strontium zinc oxide (Sr₄ZnO₅) in I4/m, no. 87 | PBEsol | atomic volume: 15.5 A^3/atom
barium platinum oxide (BaPtO₃) in Cmcm, no. 63 | r²SCANh | calculated minimum direct energy gap: 2.044 eV